Relaxed structures from a DFT study of interstitial P in GaAlSb2 (P-4m2)

They can include metastable forms and reference structures, such as a clean host or a free molecule. Learned potentials proposed many of the starting structures, and made any amorphous part.

A periodic cell (Al24Ga24PSb48, charge +1), relaxed in r2SCAN+rVV10:
97
Lattice="8.6766 0 -12.2576 4.3383 13.0149 -6.1288 8.6766 4.3383 12.2576" pbc="T T T"
Al 10.868 10.877 -15.327
Sb 10.887 8.725 -13.77
Sb 10.875 13.022 -13.764
Sb 15.189 13.016 -13.771
Ga 8.7 8.686 -12.279
Ga 13.046 8.684 -12.246
Ga 13.038 13 -12.224
Sb 8.689 6.521 -10.759
Sb 12.96 6.457 -10.822
Sb 8.693 10.851 -10.75
Sb 8.672 2.173 -10.745
Sb 13.069 10.821 -10.679
Sb 17.339 15.178 -10.709
Al 10.838 2.16 -9.199
Al 6.531 6.524 -9.216
Al 10.849 6.502 -9.214
Al 6.522 10.838 -9.212
Al 10.856 10.848 -9.195
Al 15.255 10.84 -9.122
Sb 6.659 4.347 -7.689
Sb 10.892 4.336 -7.675
Sb 14.844 8.568 -7.686
Sb 6.493 8.681 -7.663
Sb 10.764 8.671 -7.67
Sb 10.837 13.022 -7.67
Sb 6.473 13.056 -7.74
Sb 15.181 13.022 -7.614
Ga 8.644 13.019 -6.186
Ga 4.353 0.001 -6.143
Ga 8.767 4.335 -6.125
Ga 13.025 4.3 -6.134
Ga 4.586 4.397 -6.099
Ga 4.348 8.714 -6.129
Ga 8.626 8.662 -6.121
Ga 12.988 13.03 -6.127
Ga 17.356 13.124 -6.12
Ga 12.805 8.657 -6.018
Sb 4.351 2.196 -4.652
Sb 8.679 2.17 -4.601
Sb 8.661 6.498 -4.603
Sb 12.931 6.455 -4.587
Sb 4.374 6.553 -4.598
Sb 4.354 10.879 -4.616
Sb 8.654 10.854 -4.642
Sb 12.97 10.865 -4.594
Sb 12.991 15.184 -4.589
Sb 17.357 15.249 -4.579
Sb 17.385 10.994 -4.54
Al 6.501 2.182 -3.072
Al 10.799 10.841 -3.061
Al 15.146 10.818 -3.078
Al 6.515 10.862 -3.067
Al 10.799 15.14 -3.085
Al 15.175 15.23 -3.074
Al 10.83 2.169 -3.041
Al 6.517 6.523 -3.039
Al 10.79 6.486 -3.029
Al 15.033 6.507 -2.99
Al 2.229 6.557 -3.033
Sb 2.125 4.342 -1.576
Sb 15.235 13.03 -1.59
Sb 6.501 4.341 -1.523
Sb 10.818 4.327 -1.488
Sb 15.168 4.332 -1.503
Sb 6.525 8.7 -1.518
Sb 10.835 8.67 -1.519
Sb 15.167 8.684 -1.502
Sb 10.819 12.996 -1.52
Ga 4.294 4.292 -0.064
Ga 13.057 12.972 -0.109
Ga 8.651 4.347 0.034
Ga 13 4.362 0.009
Ga 12.993 8.647 0.014
Ga 8.679 8.672 0.01
Ga 17.35 8.68 -0.001
Ga 8.665 13.012 0.029
Sb 13.089 10.864 1.432
Sb 4.305 2.149 1.487
Sb 8.709 10.832 1.547
Sb 13.02 15.028 1.535
Sb 8.647 6.528 1.556
Sb 12.98 6.497 1.557
Al 6.411 6.42 2.998
Al 10.952 11.01 2.954
Al 15.186 6.5 3.058
Al 10.8 6.554 3.126
Al 10.843 15.196 3.062
Sb 11.305 8.852 4.416
Sb 6.493 4.281 4.592
Sb 10.828 4.36 4.642
Sb 10.848 13.062 4.628
P 8.202 7.3 5.424
Ga 9.314 9.178 5.999
Ga 8.646 4.12 6.134
Sb 8.487 6.251 7.718
Al 10.818 6.567 9.084
Ga 8.687 4.361 12.235

A periodic cell (Al24Ga24PSb48, atomic moments summing to 0.4 μB), relaxed in r2SCAN+rVV10:
97
Lattice="8.6766 0 -12.2576 4.3383 13.0149 -6.1288 8.6766 4.3383 12.2576" pbc="T T T"
Sb 10.844 8.72 -13.81
Sb 15.218 12.947 -13.683
Sb 10.794 12.961 -13.7
Ga 13.01 8.692 -12.272
Ga 13.002 13.01 -12.229
Sb 8.673 6.831 -10.837
Sb 13.008 6.53 -10.739
Sb 13.004 10.841 -10.721
Sb 8.64 10.97 -10.692
Sb 17.359 15.217 -10.721
Sb 8.68 3.654 -10.357
P 8.668 1.146 -10.221
Al 6.612 2.018 -9.194
Al 10.726 2.012 -9.177
Al 10.811 6.511 -9.23
Al 10.834 10.843 -9.187
Al 15.176 10.862 -9.187
Sb 6.486 4.301 -7.704
Sb 10.855 4.296 -7.689
Sb 6.503 8.672 -7.675
Sb 10.828 8.665 -7.651
Sb 15.169 8.692 -7.655
Sb 10.822 13.034 -7.677
Sb 15.163 13.051 -7.674
Sb 6.472 13.047 -7.632
Ga 8.665 4.349 -6.18
Ga 12.983 13.071 -6.164
Ga 17.338 13.056 -6.163
Ga 4.345 4.348 -6.126
Ga 12.996 4.369 -6.122
Ga 8.658 8.684 -6.129
Ga 12.999 8.699 -6.132
Ga 4.323 12.928 -6.099
Ga 8.664 13.024 -6.143
Sb 12.964 10.904 -4.658
Sb 4.313 2.218 -4.586
Sb 8.66 2.197 -4.623
Sb 4.358 6.515 -4.636
Sb 8.665 6.503 -4.625
Sb 13.005 6.535 -4.597
Sb 4.336 10.737 -4.629
Sb 8.652 10.857 -4.612
Sb 17.344 10.887 -4.646
Sb 12.941 15.225 -4.62
Sb 17.332 15.214 -4.623
Al 15.141 10.942 -3.156
Al 6.496 2.191 -3.075
Al 10.83 2.202 -3.085
Al 6.503 6.51 -3.069
Al 10.827 6.532 -3.072
Al 15.192 6.534 -3.086
Al 6.489 10.838 -3.059
Al 10.826 10.869 -3.071
Al 15.136 15.242 -3.109
Al 19.52 15.206 -3.094
Sb 15.097 8.771 -1.654
Sb 2.217 4.414 -1.638
Sb 15.154 13.084 -1.572
Sb 6.474 4.349 -1.518
Sb 10.821 4.364 -1.533
Sb 15.185 4.39 -1.508
Sb 6.512 8.672 -1.522
Sb 10.846 8.698 -1.523
Sb 10.824 13.039 -1.529
Ga 17.33 9.153 -0.373
Ga 17.332 13.288 -0.091
Ga 4.298 4.36 0.009
Ga 8.65 4.376 -0.008
Ga 12.992 4.367 -0.02
Ga 8.679 8.694 0.002
Ga 13.026 8.713 -0.001
Ga 13.002 13.053 -0.025
Ga 8.709 13.009 0.066
Sb 4.218 2.169 1.512
Sb 8.712 6.533 1.53
Sb 13.112 6.525 1.507
Sb 13.022 10.885 1.506
Sb 13.003 15.22 1.503
Sb 8.69 10.838 1.559
Al 10.913 6.543 3.049
Al 15.214 10.854 3.016
Al 6.416 2.195 3.053
Al 6.516 6.528 3.052
Al 10.866 10.857 3.071
Al 10.853 15.232 3.069
Al 15.141 15.205 3.082
Sb 6.48 4.362 4.597
Sb 10.84 4.376 4.588
Sb 10.86 8.695 4.609
Sb 10.838 13.043 4.582
Ga 8.663 4.366 6.094
Ga 8.67 8.707 6.102
Ga 13.014 12.962 6.08
Ga 12.965 4.408 6.164
Sb 8.666 6.534 7.62
Al 10.857 10.921 9.118
Al 10.808 6.521 9.183

A periodic cell (Al12Ga12PSb24, charge -1), relaxed in r2SCAN+rVV10 with forces of up to 0.17 eV/Å left:
49
Lattice="-4.3383 -8.6766 -6.1288 4.3383 -8.6766 6.1288 -8.6766 4.3383 6.1288" pbc="T T T"
Al -6.473 -6.516 -3.1
P -3.054 -8.86 -2.935
Sb -2.232 -4.455 -1.738
Sb -2.235 -12.822 -1.568
Sb -6.359 -8.72 -1.588
Sb -6.507 -4.368 -1.539
Sb -2.21 -7.96 -0.765
Ga -0.074 -12.925 -0.09
Ga -8.681 -4.368 -0.028
Ga -4.3 -4.382 -0.049
Ga -0.086 -0.055 0.022
Ga 0.066 -8.698 0.187
Ga -4.47 -8.652 0.317
Sb -0.094 -15.102 1.339
Sb -0.122 -2.389 1.292
Sb -8.636 -6.581 1.416
Sb -8.671 -2.196 1.479
Sb -4.312 -2.206 1.479
Sb -4.401 -10.919 1.628
Sb 0.006 -10.899 1.573
Sb 0.02 -6.453 1.594
Sb -4.463 -6.394 1.689
Al -10.905 -6.582 2.726
Al -10.944 -2.345 2.82
Al -6.496 -2.183 3.016
Al -2.124 -2.227 3.014
Al -6.585 -10.885 3.123
Al -2.179 -10.866 3.089
Al 2.166 -10.829 3.099
Al -2.192 -6.487 3.085
Al 2.176 -6.37 3.118
Al -6.63 -6.443 3.152
Sb 2.135 -8.617 4.548
Sb -6.569 -13.053 4.642
Sb -6.537 -8.665 4.591
Sb -2.184 -8.675 4.597
Sb -2.213 -4.334 4.628
Sb -6.485 -0.031 4.552
Sb -6.58 -4.286 4.654
Ga -8.776 -0.17 5.924
Ga -4.239 -0.06 6.007
Ga -4.361 -8.684 6.12
Ga -0.003 -8.685 6.121
Ga -0.035 -4.329 6.132
Ga -4.385 -4.341 6.151
Sb -4.362 -6.518 7.649
Sb 0 -6.516 7.644
Sb -4.366 -2.154 7.646
Al -2.18 -6.511 9.18

A periodic cell (Al12Ga12PSb24, charge -1), relaxed in r2SCAN+rVV10 with forces of up to 0.16 eV/Å left:
49
Lattice="-4.3383 -8.6766 -6.1288 4.3383 -8.6766 6.1288 -8.6766 4.3383 6.1288" pbc="T T T"
Ga -4.32 -8.605 -6.029
Al -6.562 -6.61 -3.054
Al -2.191 -10.945 -3.001
Al -2.154 -6.604 -2.964
Sb -2.263 -13.199 -1.601
Sb -6.541 -8.775 -1.518
Sb -6.566 -4.456 -1.503
Sb -2.203 -4.362 -1.529
Sb -2.146 -8.791 -1.439
Ga -0.132 -13.173 0.021
Ga -4.37 -8.76 0.037
Ga -8.72 -4.357 0.03
Ga -4.381 -4.369 0.006
Ga -0.023 -4.138 -0.033
P -1.273 -11.373 0.835
Sb -0.091 -6.292 1.411
Sb -4.394 -6.562 1.511
Sb -8.74 -6.54 1.53
Sb -8.724 -2.185 1.537
Sb -4.355 -2.163 1.478
Sb 0.015 -15.199 1.645
Sb -4.595 -10.905 1.566
Sb -0.012 -2.092 1.57
Sb 0.194 -9.79 2.08
Al -2.317 -11.126 2.908
Al -2.202 -6.629 3.017
Al 2.011 -6.623 2.974
Al -6.513 -2.14 3.008
Al -6.707 -10.817 3.131
Al -6.564 -6.547 3.06
Al -2.213 -2.255 3.06
Sb -2.22 -8.87 4.485
Sb -6.441 -4.317 4.497
Sb -6.552 -13.012 4.627
Sb -2.201 -4.451 4.56
Sb -6.534 0.02 4.568
Sb -6.602 -8.656 4.687
Sb 2.24 -8.676 4.668
Ga -0.039 -8.707 6.039
Ga -8.556 -4.071 6.014
Ga -4.33 -8.71 6.102
Ga -4.336 -4.361 6.112
Ga -0.052 -4.361 6.113
Ga -4.381 -0.025 6.124
Sb -0.022 -6.551 7.607
Sb -4.307 -6.538 7.615
Sb -4.464 -2.2 7.635
Al -2.161 -6.485 9.175
Al -6.362 -6.511 9.252

A periodic cell (Al12Ga12PSb24, charge +1), relaxed in r2SCAN+rVV10 with forces of up to 0.27 eV/Å left:
49
Lattice="-4.3383 -8.6766 -6.1288 4.3383 -8.6766 6.1288 -8.6766 4.3383 6.1288" pbc="T T T"
P -2.713 -8.247 -3.767
Al -2.194 -10.992 -3.042
Al -6.602 -6.534 -2.991
Sb -2.118 -13.172 -1.5
Sb -6.574 -8.723 -1.52
Sb -6.538 -4.336 -1.538
Sb -2.214 -4.347 -1.531
Sb -2.337 -8.913 -1.342
Ga -0.075 -0.134 -0.067
Ga -8.714 -8.627 0.036
Ga -4.396 -4.389 -0.011
Ga -8.686 -4.268 0.047
Ga -4.529 -8.723 0.127
Sb -8.367 -1.986 1.349
Sb -0.017 -10.855 1.437
Sb -0.162 -15.293 1.506
Sb -4.359 -10.929 1.549
Sb -4.356 -6.516 1.54
Sb 0.012 -6.51 1.458
Sb -0.005 -2.284 1.506
Sb -4.252 -2.203 1.473
Sb -8.69 -6.453 1.554
Al -10.434 -1.908 2.888
Al -2.156 -10.863 3.031
Al -2.132 -6.475 3.001
Al -6.52 -10.867 3.082
Al -6.521 -6.49 3.076
Al -2.138 -2.213 3.061
Al -6.359 -2.123 3.053
Sb 2.134 -8.771 4.521
Sb -2.067 -8.647 4.486
Sb -6.513 -12.997 4.648
Sb -6.421 -8.676 4.575
Sb -2.153 -4.358 4.598
Sb -6.475 -4.304 4.56
Sb -6.492 0.028 4.582
Ga -4.196 -8.513 5.995
Ga -8.564 -8.695 6.099
Ga 0.021 -8.703 6.109
Ga 0.022 -4.388 6.114
Ga -8.646 -4.304 6.058
Ga -4.324 -4.287 6.127
Ga -8.676 -0.045 6.059
Sb -4.312 -6.456 7.63
Sb -0.016 -6.542 7.634
Sb -4.331 -2.135 7.652
Al -6.518 -6.569 9.109
Al -2.163 -6.472 9.201
Al -6.508 -2.257 9.157

A periodic cell (Al12Ga12PSb24, charge +1), relaxed in r2SCAN+rVV10 with forces of up to 0.18 eV/Å left:
49
Lattice="-4.3383 -8.6766 -6.1288 4.3383 -8.6766 6.1288 -8.6766 4.3383 6.1288" pbc="T T T"
P -3.168 -8.553 -3.607
Al -6.561 -6.489 -3.005
Sb -2.153 -13.011 -1.495
Sb -6.472 -8.687 -1.53
Sb -2.194 -4.41 -1.54
Sb -6.506 -4.325 -1.496
Sb -2.24 -8.758 -1.243
Ga -4.323 -13.015 0.029
Ga -8.637 -8.664 0.001
Ga -4.341 -4.368 0.013
Ga -8.669 -4.308 0.042
Ga -0.008 -0.057 0.002
Ga -4.465 -8.715 0.187
Sb -0.105 -15.12 1.508
Sb -0.011 -10.823 1.516
Sb -8.646 -6.496 1.523
Sb 0 -6.489 1.544
Sb -0.044 -2.32 1.498
Sb -4.28 -2.194 1.509
Sb -8.546 -2.095 1.469
Sb -4.368 -10.909 1.619
Sb -4.343 -6.488 1.582
Al -10.703 -2.14 2.934
Al -10.827 -6.528 3.022
Al -6.546 -10.868 3.116
Al 2.174 -10.885 3.074
Al -2.163 -10.844 3.092
Al -6.515 -6.482 3.094
Al -2.158 -6.49 3.09
Al 2.185 -6.507 3.088
Al -2.154 -2.205 3.097
Al -6.424 -2.149 3.061
Sb -6.427 -8.666 4.59
Sb -2.104 -8.662 4.593
Sb 2.175 -8.701 4.597
Sb -6.447 -4.312 4.6
Sb -2.155 -4.345 4.645
Sb -6.454 0.006 4.589
Sb -6.497 -13.009 4.657
Ga -8.654 -0.105 6.03
Ga -8.598 -8.566 6.05
Ga -4.26 -8.602 6.11
Ga 0.034 -8.687 6.151
Ga -8.554 -4.287 6.157
Ga -4.316 -4.322 6.18
Sb -4.326 -6.49 7.684
Sb -0.004 -6.513 7.656
Sb -4.339 -2.14 7.668
Al -2.158 -6.484 9.219

A periodic cell (Al12Ga12PSb24, atomic moments summing to 0.5 μB), relaxed in r2SCAN+rVV10 with forces of up to 0.19 eV/Å left:
49
Lattice="-4.3383 -8.6766 -6.1288 4.3383 -8.6766 6.1288 -8.6766 4.3383 6.1288" pbc="T T T"
Al -6.528 -6.521 -3.017
Sb -2.014 -13.022 -1.595
Sb -2.102 -8.669 -1.555
Sb -6.506 -8.691 -1.508
Sb -6.482 -4.314 -1.538
Sb -2.129 -4.308 -1.525
Ga -4.213 -13.045 -0.109
Ga -4.282 -8.664 -0.064
Ga -8.709 -4.211 -0.125
Ga -4.308 -4.314 -0.012
Ga -0.181 -12.929 0.334
Sb -8.741 -6.388 1.314
Sb -4.231 -10.869 1.394
Sb -4.263 -6.51 1.462
Sb 0.079 -6.493 1.479
Sb -4.312 -2.166 1.526
Sb 0.06 -2.133 1.501
Sb -0.002 -15.209 1.621
Sb -8.632 -2.193 1.554
Sb -0.068 -10.695 1.702
Al -6.494 -10.873 2.699
Al -6.547 -6.663 2.76
Al -10.767 -6.481 3.023
Al -2.1 -6.489 3.009
Al -2.121 -2.151 3.039
Al -6.465 -2.236 3.09
Al -10.802 -2.142 3.085
Al -2.244 -10.781 3.151
P -7.386 -8.813 3.171
Sb -6.523 -12.818 4.522
Sb -6.526 -4.546 4.468
Sb -2.095 -4.342 4.546
Sb -6.483 0.01 4.543
Sb -2.15 -8.606 4.623
Sb 2.187 -8.645 4.634
Sb -6.5 -8.221 5.378
Ga -4.353 -4.482 5.943
Ga -8.643 -12.961 6.12
Ga -8.618 -4.343 6.111
Ga -8.618 0.035 6.112
Ga -4.359 -0.022 6.122
Ga 0.016 -8.659 6.157
Ga -4.107 -8.632 6.341
Sb -4.41 -2.341 7.427
Sb 0.029 -6.474 7.641
Sb -4.268 -6.414 7.74
Al -6.422 -2.202 9.149
Al -6.477 -6.463 9.229
Al -2.097 -6.403 9.245

A periodic cell (Al12Ga12PSb24, atomic moments summing to 0.5 μB), relaxed in r2SCAN+rVV10 with forces of up to 0.14 eV/Å left:
49
Lattice="-4.3383 -8.6766 -6.1288 4.3383 -8.6766 6.1288 -8.6766 4.3383 6.1288" pbc="T T T"
Ga -4.325 -8.704 -6.105
Al -6.526 -6.506 -2.993
Sb -2.172 -8.648 -1.563
Sb -2.446 -13.029 -1.522
Sb -6.535 -8.68 -1.485
Sb -6.48 -4.314 -1.499
Sb -2.148 -4.304 -1.52
Ga -4.333 -8.659 -0.027
Ga -4.309 -4.312 0.008
Ga -0.391 -13.129 0.093
Ga -8.649 -8.665 0.106
Ga -8.571 -4.325 0.135
Sb 0.062 -10.897 1.451
Sb -4.278 -10.821 1.511
Sb -4.269 -6.5 1.492
Sb 0.033 -6.524 1.496
Sb 0.021 -2.188 1.545
Sb -8.661 -2.052 1.49
Sb -4.317 -2.137 1.525
Sb -0.04 -15.249 1.589
Sb -8.546 -6.526 1.677
Al -6.468 -11.038 2.953
Al -2.083 -10.853 3.041
Al -2.116 -6.47 3.048
Al -6.5 -1.965 3.047
Al -10.823 -6.517 3.094
Al -2.162 -2.154 3.085
Al -10.827 -2.111 3.05
Al -6.268 -6.407 3.215
Sb -7.351 -8.963 4.261
Sb -2.004 -8.662 4.536
Sb -6.58 -4.135 4.53
Sb 2.225 -8.679 4.589
Sb -2.294 -4.325 4.606
Sb -6.418 -12.974 4.744
Sb -6.459 0.106 4.675
P -5.88 -7.327 5.35
Ga 0.091 -8.658 6.139
Ga -4.073 -8.556 6.105
Ga -8.695 -4.348 6.1
Ga -4.473 -4.346 6.088
Ga -8.658 -0.002 6.136
Ga -0.191 -4.334 6.169
Sb -4.353 -2.235 7.626
Sb 0.017 -6.497 7.676
Sb -4.201 -6.412 7.752
Al -6.452 -6.512 9.162
Al -6.501 -2.168 9.2
Al -2.065 -6.41 9.311

A periodic cell (Al12Ga12PSb24, charge +1), relaxed in HSE06 with forces of up to 0.12 eV/Å left:
49
Lattice="-4.3383 -8.6766 -6.1288 4.3383 -8.6766 6.1288 -8.6766 4.3383 6.1288" pbc="T T T"
Al -6.416 -6.581 -3.012
Al -2.24 -10.767 -2.938
Sb -1.764 -8.457 -1.713
Sb -6.563 -4.359 -1.587
Sb -6.755 -8.816 -1.489
Sb -2.162 -4.279 -1.517
Sb -2.188 -12.971 -1.447
P -4.788 -10.212 -0.665
Ga -3.785 -8.231 -0.161
Ga -4.381 -4.345 -0.072
Ga -0.01 -13.01 0.045
Ga -8.692 -4.368 0.01
Ga -0.023 -4.3 0.047
Ga -0.025 -0.015 0.041
Sb -8.584 -2.13 1.42
Sb 0.055 -15.194 1.548
Sb 0.003 -10.819 1.52
Sb 0.018 -6.474 1.544
Sb -4.351 -2.264 1.504
Sb -8.755 -6.508 1.586
Sb -4.355 -6.424 1.569
Sb -0.018 -2.14 1.595
Sb -4.544 -11.174 1.654
Al -10.709 -1.978 2.939
Al -2.205 -10.839 2.998
Al 2.169 -10.799 3.081
Al -6.568 -6.57 3.071
Al -2.147 -6.514 3.058
Al 2.132 -6.455 3.138
Al -2.213 -2.28 3.072
Al -6.497 -2.2 3.063
Al -6.685 -10.9 3.187
Sb -2.155 -8.69 4.541
Sb -6.541 -13.088 4.648
Sb -6.526 -8.699 4.631
Sb 2.163 -8.648 4.622
Sb -6.405 -4.381 4.575
Sb -6.57 -0.045 4.618
Sb -2.142 -4.417 4.657
Ga -0.007 -8.805 6.115
Ga -4.295 -8.646 6.067
Ga 0.002 -4.627 6.215
Ga -4.299 -4.393 6.158
Ga -8.485 -4.293 6.173
Ga -4.509 -0.021 6.268
Sb -4.333 -6.544 7.67
Sb -4.419 -2.224 7.688
Sb 0.039 -6.75 7.753
Al -2.173 -6.564 9.223

A periodic cell (Al12Ga12PSb24, net moment 1 μB), relaxed in HSE06 with forces of up to 0.14 eV/Å left:
49
Lattice="-4.3383 -8.6766 -6.1288 4.3383 -8.6766 6.1288 -8.6766 4.3383 6.1288" pbc="T T T"
P -4.372 -7.647 -4.092
Al -2.264 -10.86 -3.095
Al -6.431 -6.743 -3.068
Al -2.302 -6.71 -3.114
Sb -2.239 -13.024 -1.602
Sb -6.558 -4.486 -1.564
Sb -2.179 -4.443 -1.6
Sb -2.189 -8.758 -1.467
Sb -6.601 -8.818 -1.447
Ga -4.357 -4.38 -0.077
Ga -4.388 -8.746 0.023
Ga -8.691 -4.4 0.012
Ga -0.043 -4.399 -0.02
Ga -0.044 -0.092 -0.027
Sb -4.333 -10.914 1.538
Sb -0.001 -10.646 1.465
Sb -8.737 -6.557 1.545
Sb -4.338 -6.522 1.469
Sb -0.015 -6.49 1.549
Sb -0.084 -2.258 1.485
Sb -8.785 -2.223 1.509
Sb -4.391 -2.246 1.504
Sb -0.006 -13.773 1.933
Al -6.521 -10.898 3.046
Al -6.5 -6.471 2.979
Al -6.573 -2.186 3.031
Al -2.148 -10.949 3.054
Al -2.206 -6.593 3.066
Al 2.154 -6.574 3.084
Al -2.226 -2.257 3.07
Sb -6.414 -8.651 4.453
Sb -6.529 -13.033 4.616
Sb -2.19 -8.775 4.595
Sb 2.127 -8.743 4.604
Sb -2.172 -4.426 4.6
Sb -6.504 -4.342 4.566
Sb -6.543 -0.038 4.593
Ga -8.637 -8.315 5.76
Ga -4.358 -8.718 6.134
Ga -0.034 -8.745 6.137
Ga -4.345 -4.393 6.117
Ga -8.666 -4.196 6.079
Ga -0.001 -4.402 6.15
Ga -4.422 -0.069 6.187
Sb -4.324 -6.552 7.655
Sb 0.055 -6.582 7.658
Sb -4.373 -2.248 7.674
Al -6.515 -6.563 9.167
Al -2.14 -6.533 9.205

A periodic cell (Al12Ga12PSb24, charge -1), relaxed in HSE06:
49
Lattice="-4.3383 -8.6766 -6.1288 4.3383 -8.6766 6.1288 -8.6766 4.3383 6.1288" pbc="T T T"
P -4.376 -7.766 -4.106
Al -6.365 -6.718 -3.16
Al -2.393 -6.601 -3.174
Al -2.271 -10.795 -3.083
Sb -2.26 -12.988 -1.636
Sb -6.593 -8.768 -1.46
Sb -2.187 -8.669 -1.496
Sb -6.554 -4.512 -1.55
Sb -2.133 -4.441 -1.539
Ga -4.338 -4.363 -0.072
Ga -4.375 -8.74 0.007
Ga -8.67 -4.375 0.032
Ga -0.039 -4.403 0.027
Ga -0.064 -0.127 -0.044
Sb -4.319 -10.911 1.53
Sb 0.009 -10.693 1.466
Sb -4.332 -6.517 1.471
Sb -0.083 -2.27 1.504
Sb -8.81 -2.206 1.536
Sb -4.398 -2.239 1.523
Sb -8.742 -6.546 1.556
Sb -0.007 -6.514 1.562
Sb -0.017 -13.832 1.868
Al -6.505 -10.906 3.044
Al -6.495 -6.465 2.979
Al -6.588 -2.176 3.045
Al -2.133 -10.988 3.056
Al 2.159 -10.938 3.056
Al -2.206 -6.597 3.074
Al 2.157 -6.565 3.091
Al -2.226 -2.232 3.089
Sb -6.423 -8.651 4.445
Sb -6.52 -13.039 4.622
Sb -2.195 -8.791 4.587
Sb 2.117 -8.752 4.586
Sb -2.179 -4.421 4.603
Sb -6.516 -4.341 4.579
Sb -6.542 -0.034 4.618
Ga -8.667 -8.351 5.739
Ga -4.364 -8.727 6.135
Ga -0.038 -8.748 6.135
Ga -4.351 -4.396 6.127
Ga 0.001 -4.402 6.147
Ga -8.691 -4.226 6.095
Ga -4.398 -0.061 6.191
Sb -4.324 -6.559 7.663
Sb 0.061 -6.584 7.652
Sb -4.368 -2.244 7.681
Al -2.129 -6.537 9.208

A periodic cell (Al12Ga12PSb24, charge -3), relaxed in HSE06 with forces of up to 0.14 eV/Å left:
49
Lattice="-4.3383 -8.6766 -6.1288 4.3383 -8.6766 6.1288 -8.6766 4.3383 6.1288" pbc="T T T"
Ga -4.309 -8.74 -5.891
P -3.723 -8.691 -3.627
Al -2.433 -10.584 -3.266
Al -2.454 -6.767 -3.289
Al -6.349 -6.462 -3.224
Sb -2.279 -12.745 -1.665
Sb -6.29 -8.685 -1.681
Sb -2.233 -4.592 -1.719
Sb -6.512 -4.387 -1.535
Sb -1.788 -8.648 -1.323
Ga -0.126 -12.578 -0.179
Ga -4.112 -8.682 -0.054
Ga -8.515 -8.648 -0.079
Ga -4.289 -4.362 -0.057
Ga -4.321 -12.998 0.025
Ga -8.673 -4.35 0.005
Ga 0.183 -8.681 0.31
Sb -0.111 -14.759 1.107
Sb -0.132 -2.664 1.17
Sb -8.746 -6.507 1.536
Sb -4.336 -6.499 1.512
Sb -4.338 -2.221 1.513
Sb -4.346 -10.823 1.567
Sb -8.771 -2.198 1.556
Sb 0.092 -10.807 1.72
Sb 0.104 -6.548 1.718
Al -2.055 -2.251 2.924
Al -6.521 -6.446 3.035
Al -6.532 -2.211 3.037
Al -2.173 -10.857 3.118
Al -6.521 -10.839 3.124
Al -2.18 -6.497 3.103
Al 2.245 -10.898 3.237
Al 2.268 -6.41 3.228
Sb -2.195 -8.673 4.649
Sb -6.531 -8.596 4.575
Sb -2.17 -4.316 4.628
Sb -6.462 -0.078 4.587
Sb -6.552 -13.016 4.66
Sb 2.244 -8.659 4.715
Sb -6.486 -4.332 4.665
Ga -8.77 -0.454 5.923
Ga -4.391 -8.689 6.175
Ga 0.005 -8.68 6.163
Ga -4.316 -4.326 6.181
Sb -4.341 -6.513 7.708
Sb 0.003 -6.503 7.691
Sb -4.327 -2.119 7.668
Al -2.169 -6.521 9.252

A periodic cell (Al12Ga12PSb24, charge -2, net moment 1 μB), relaxed in HSE06 with forces of up to 0.20 eV/Å left:
49
Lattice="-4.3383 -8.6766 -6.1288 4.3383 -8.6766 6.1288 -8.6766 4.3383 6.1288" pbc="T T T"
Ga -4.286 -8.711 -5.978
P -3.644 -8.776 -3.74
Al -2.363 -6.793 -3.256
Al -2.356 -10.661 -3.241
Al -6.388 -6.473 -3.187
Sb -6.336 -8.689 -1.654
Sb -2.219 -4.581 -1.693
Sb -2.233 -12.805 -1.611
Sb -6.497 -4.374 -1.544
Sb -1.898 -8.705 -1.317
Ga -0.087 -12.603 -0.097
Ga -8.535 -8.662 -0.068
Ga -4.328 -12.997 0.017
Ga -4.199 -8.686 -0.009
Ga -8.659 -4.351 -0.008
Ga -4.292 -4.372 -0.046
Ga 0.149 -8.576 0.254
Sb -0.091 -14.811 1.196
Sb -0.177 -2.616 1.279
Sb -8.719 -6.516 1.513
Sb -4.349 -6.499 1.529
Sb -8.739 -2.195 1.531
Sb -4.348 -2.218 1.501
Sb -4.348 -10.836 1.572
Sb 0.075 -10.715 1.675
Sb 0.09 -6.46 1.704
Al -2.135 -2.256 2.989
Al -6.524 -2.208 3.026
Al -6.525 -10.833 3.114
Al -2.167 -10.844 3.105
Al -6.53 -6.46 3.054
Al -2.188 -6.49 3.102
Al 2.229 -10.902 3.208
Al 2.267 -6.429 3.212
Sb -6.52 -13.018 4.623
Sb -2.185 -8.668 4.636
Sb -6.535 -8.611 4.593
Sb -2.192 -4.334 4.649
Sb -6.436 -0.057 4.557
Sb 2.237 -8.674 4.697
Sb -6.499 -4.322 4.653
Ga -8.711 -0.354 5.902
Ga -4.377 -8.683 6.159
Ga 0.008 -8.682 6.154
Ga -4.34 -4.338 6.188
Sb -4.347 -6.522 7.703
Sb 0.01 -6.503 7.669
Sb -4.33 -2.129 7.664
Al -2.16 -6.512 9.216
